First-principles data

Q: What does scalar-relativistic CCSD(T) give for a two-atom system of uncharged Si and P in free space (lowest state found, E(AB) − E(A) − E(B)) (remark: not checked against measurements)?
A: The interaction energy (1.5 Å apart) is 3.103 eV, the interaction energy (1.6 Å apart) is 0.061 eV and the interaction energy (1.8 Å apart) is -2.821 eV.

Task: estimate the r²SCAN+rVV10 result for a Pca2_1 HfO2 (111) slab in vacuum (3 cation layers) (polar axis [001], H2O-covered surfaces (4 H2O/45 Å² each)) (remark: not checked against measurements).
Answer: mean bond length of O bound to 3 cations (at the polarization's negative face) 2.09 Å, mean Bader charge of O bound to 3 cations (at the polarization's negative face) -1.31 e, mean bond length of O bound to 4 cations (at the polarization's negative face) 2.17 Å, mean Bader charge of O bound to 4 cations (at the polarization's negative face) -1.33 e, mean bond length of OH bound to 1 cation (at the polarization's negative face) 2.08 Å and mean Bader charge of OH bound to 1 cation (at the polarization's negative face) -0.67 e

Q: What does scalar-relativistic MP2 give for a two-atom system of uncharged P and Br in free space (lowest electronic state found, head-on collision, vs. center-of-mass energy) (remark: not checked against measurements)?
A: The distance of closest approach (at 1 eV) is 1.700 Å, the distance of closest approach (at 3 eV) is 1.629 Å, the distance of closest approach (at 10 eV) is 1.479 Å, the distance of closest approach (at 30 eV) is 1.277 Å, the distance of closest approach (at 100 eV) is 1.000 Å and the distance of closest approach (at 300 eV) is 0.736 Å.

Task: estimate the rev-vdW-DF2 result for the reaction 1/2 Mo(s) + H2O(g) → 1/2 MoO2(s) + H2(g) (remark: not checked against measurements).
Answer: electronic reaction energy -0.71 eV, reaction free energy with each gas at 1 bar (200 °C) -0.67 eV, reaction free energy with each gas at 1 bar (300 °C) -0.63 eV and reaction free energy with each gas at 1 bar (400 °C) -0.59 eV

Task: estimate the B2GP-PLYP-D3(BJ)//ωB97X-D3(BJ) result for the gas-phase electron-impact dissociative ionization AlH2(NiPr2) + e⁻ → H⁺ + AlH(NiPr2) + 2e⁻ (remark: not checked against measurements).
Answer: thermochemical threshold energy at 0 K 17.13 eV

Q: What does LAK on r²SCAN geometries give for an O atom (bonded to 2 In, 1 Ga and 1 Zn; to 2 In and 1 Ga without the defect; 2.60 Å from the defect) at interstitial H (charge -1; as H on metal; nearest metals Ga at 1.7 Å, Zn at 1.8 Å, Ga at 2.9 Å, Zn at 2.9 Å and Ga at 3.2 Å) in amorphous InGaZnO4 (remark: such values missed their lab check; a learned potential made the glass; usually not the lowest form at this charge)?
A: The quadrupole coupling C_Q of ¹⁷O is 3.03 MHz.

Q: What does r2SCAN give for the Frank partial of vacancy type in cubic BN (F-43m) (Burgers vector b = 1/3⟨111⟩, dislocation line ∥ ⟨110⟩, stacking fault plane (111), most stable core found, periodic dipole array, core–core distance 12 Å) (remark: not checked against measurements; the cell has little or no gap, so it may not be converged)?
A: The shortest B-N bond (at the N core) is 1.47 Å, the longest B-N bond (at the N core) is 1.82 Å and the N-N bond length (at the N core) is 1.47 Å.

Q: What does transition-state theory on optB88-vdW//r²SCAN+rVV10 give for the reaction C6H13S* → C6H13* + S* at a full inhibitor layer of hexanethiol (bound by HexSH → C6H13S* + ½ H2; 6.1 per nm²) on bare W(110) surface (surface cell area 1.48 nm²) (remark: r2SCAN+rVV10 missed its lab check on layers' densities and losses; the loss may only thin the layer; the product can fall back, so it assumes a further step that takes 1 s; the products may lie far above their lowest places; the reference surface relaxed to a lower form)?
A: The log10 of the net rate per site in s⁻¹, ignoring competing reactions (150 °C) is 0.9, the log10 of the net rate per site in s⁻¹, ignoring competing reactions (250 °C) is 0.7, the log10 of the net rate per site in s⁻¹, ignoring competing reactions (350 °C) is 0.6 and the log10 of the net rate per site in s⁻¹, ignoring competing reactions (450 °C) is 0.5.

Task: estimate the r²SCAN-D4//ωB97X-D3(BJ) result for gaseous HfCl(NH3)⁺ (singlet, cation of: amminechlorohafnium).
Answer: electronic energy of the triplet relative to the singlet 0.11 eV

Task: estimate the detailed balance with unit sticking on rev-vdW-DF2 result for Hdmpd adsorbed on Ru(0001) (Hdmpd: 2,4-dimethyl-1,3-pentadiene) (remark: this method missed its lab check on binding energies).
Answer: log10 of the desorption rate constant in s⁻¹ (200 °C) -8.0, log10 of the desorption rate constant in s⁻¹ (300 °C) -3.2 and log10 of the desorption rate constant in s⁻¹ (400 °C) 0.1

Q: What does ωB97X-D3(BJ) give for gaseous GeH(OMe)⁻ (doublet, anion of: hydrido(methoxo)germanium)?
A: The Ge-H distance (center to ligand) is 1.632 Å, the Ge-O distance is 1.886 Å and the H-Ge-O angle is 95 degrees.

Task: estimate the B2GP-PLYP-D3(BJ)//ωB97X-D3(BJ) result for gaseous RuCl3(OH) (name: trichloro(hydroxo)ruthenium) (remark: not checked against measurements).
Answer: vertical ionization energy 9.22 eV, adiabatic ionization energy 9.17 eV, vertical electron affinity 2.40 eV, adiabatic electron affinity 3.70 eV and anion vertical detachment energy 4.31 eV